La₈Co₃Pt [P1, triclinic]; DFT (r2SCAN); largest spin moment within a sphere 0.25 μB
LiNiO2 [C2/m]; r²SCAN+U; largest spin moment within a sphere 0.97 μB
Bi₂ZnFeO₆ [P4mm, tetragonal]; r²SCAN+U; largest spin moment within a sphere 3.37 μB
Ba₂RuO₅ [P4/mmm, tetragonal]; DFT (r2SCAN); largest spin moment within a sphere 0.91 μB